crystal & symmetry & system & method & remark & result & experiment \\
\hline
Na2SiMoN4 & I-4 & - & AM05 & - & electron effective mass m* 1.64 m_0 & - \\
MoS4Sn & - & sheet & HSE06 & - & calculated direct band gap 0.358 eV & - \\
Sr4MgZn3Ge4 & Imm2 & - & PBEsol & - & cell volume per atom 24.4 Å³/atom & - \\
Co6NbSi4 & P-6m2 & - & PBEsol & - & cell volume per atom 11.4 Å³/atom & - \\
Sc4Se5Te & C2 & - & GAM & - & onset energy of strong light absorption (abs. coeff. 10/μm) 1.419 eV; reflectivity at 589 nm 40.24 %; index of refraction n for 589 nm light 3.692; optical constant k at λ = 589 nm 1.643; index of refraction n for 193 nm light 1.263; optical constant k at λ = 193 nm 1.252 & - \\
AlInTe3 & R3m & - & r2SCAN+D3(BJ) & - & electron effective mass m* 0.29 m_0 & - \\
Mo2PtSi2 & C2/m & - & PET-OMat-S (machine-learned potential) & without LO-TO splitting & maximum zone-center phonon frequency (no LO-TO splitting) 477 cm-1 & - \\
NbW7 & P4/mmm & at 16 gigapascals & WC & - & electronic DOS in a window of about ±0.2 eV centered on the Fermi energy 0.374 states/eV per atom & - \\
kyanite (Al2O5Si) & - & (100) in-plane biaxial strain of -2.4% & r2SCAN & - & electron effective mass m* 0.42 m_0 & - \\
In2MgO4 & Cmce & - & PBEsol & - & electron effective mass m* 0.17 m_0 & - \\
La3Pb4 & Immm & - & HSE06 & - & formation energy from the elements -0.63 eV per atom & La3Pb4 (phase not stated): formation enthalpy -448.1 kJ/mol (direct isoperibol calorimetry) \\
C6HfMo2Ta4Zr & Pm & (010) in-plane biaxial strain of +1.5% & r2SCAN & - & cell length a 5.496 angstrom; lattice parameter b 3.098 angstrom; cell length c 10.60 angstrom; density 11.75 g/cc; average nearest-neighbor distance 2.204 angstrom; shortest Ta nearest-neighbour distance 2.168 angstrom & - \\
PbSn2S3 & P-3m1 & on the lattice of PbSn2Se3 & HSE06 & - & calculated energy gap 0.46 eV & - \\
wolframite-type MoNiO4 & P2/c & (001) in-plane biaxial strain of -2% & SevenNet-l3i5 (machine-learned potential) & - & cell volume per atom 10.8 Å³/atom & - \\
C7H11NO4 & P21 & - & vdW-DF3-opt1 & doubtful & electron effective mass m* 3.53 m_0 & - \\
CuNiO2 & C2/m & spins parallel & r2SCAN & - & cell volume per atom 9.5 Å³/atom & - \\
KHgCl3 & Pm-3m & - & LDA & - & cell volume per atom 27.5 Å³/atom & - \\
SrPbPI & Pmm2 & - & LDA & - & formation energy from the elements -0.68 eV per atom & - \\
Co5Ti6 & Immm & at the lattice parameters of Co5Al6 & r2SCAN & - & Debye temperature (elastic) 402.3 K & - \\
GdCr4C4 & I4/m & - & PBEsol+DMFT & 4f levels left out & calculated energy gap 0.00 eV & - \\
Y2Co4Si3P & P4mm & spins alternating (101) planes & SOGGA & - & cell volume per atom 13.8 Å³/atom & - \\
Sn3SiS4Se4 & P2/m & -0.75% biaxial strain in the (100) plane & rev-vdW-DF2 & - & calculated direct band gap 0.769 eV & - \\
Ga3Ge2O14Sr3Ta & P321 & biaxially strained by +3% in the (0001) plane, cell otherwise fixed & DD-r2SCANH & - & calculated direct band gap 6.741 eV & - \\
Cd2MgO5Zn2 & P1 & ordered P1 structure & r2SCAN & - & electron effective mass m* 0.18 m_0 & - \\